Computed values

MgGeN$_2$ (R3m, No. 160), (11$\bar{2}$0) surface, 6.4 Å thick / DFT (r2SCAN) / surface energy 1.3 J/m²
GaAl6 (C2/m), neutral Ga-on-Al antisite (next to 10 Al and 2 Ga), 35-atom cell, Al-rich / MACE-MPA-0 (machine-learned potential) / formation energy 0.0 eV